Calculations on V2AtBr5 [C2] with r2SCAN+U+rVV10 yield a distance to the next valence band of its spin of 0.05 eV. Calculations on ZnNiTiO4 [P4122] with r2SCAN+U yield a distance to the next valence band of its spin of 0.00 eV. With r2SCAN+U, we obtain for CsVF5 [C2/c] a distance to the next valence band of its spin of 0.00 eV and a distance to the valence top of the other spin of 2.28 eV. Calculations on K₂Sc₂NpO₆ [#12] with r²SCAN yield a distance to the next valence band of its spin of 0.05 eV. Calculations on CuUI₆ [#5] with r2SCAN+rVV10 yield a distance to the next valence band of its spin of 0.06 eV. Calculations on RbGdMnO₃ [#63] with r2SCAN+U yield a distance to the next valence band of its spin of 0.00 eV. With r²SCAN, we obtain for NaLi₂PdCl₆ [#1] a distance to the next valence band of its spin of 0.84 eV and a distance to the valence top of the other spin of 0.84 eV. Calculations on Rb₃CeSc₂S₆ [#12] with r2SCAN+rVV10 yield a distance to the next valence band of its spin of 1.97 eV and a distance to the valence top of the other spin of 1.94 eV. With r2SCAN+rVV10, we obtain for Cs₂NpO₂Se₂ [#12] a distance to the next valence band of its spin of 0.00 eV. Calculations on C4H12Cl4FeP [P63mc] with r2SCAN+rVV10 yield a distance to the next valence band of its spin of 0.00 eV. With r2SCAN+U, we obtain for MnAu₂F₈ [#14] a distance to the next valence band of its spin of 0.00 eV. Calculations on NaMgPuCl6 [P-31c] with r2SCAN+rVV10 yield a distance to the next valence band of its spin of 0.00 eV and a distance to the valence top of the other spin of 2.30 eV.